DFT results

Formula; System; Method; Remark; Bader charge of the Al atom [e]; Total Bader charge on the ligands [e]; Outward displacement of the Al atom [angstrom]; Minimum bond length of the Al atom to the surface [angstrom]; Number of surface bonds retained by the Al atom
fluorinated alpha-Al2O3(0001), 15.3 F/nm²; top Al atom (originally bonded to 3 O and 3 F) carrying 2 SCH3 (the surface has 2 F fewer), lateral cell area of 1.37 nm²; r2SCAN+rVV10; a state may be metastable; 2.54; -1.48; 0.14; 1.79; 4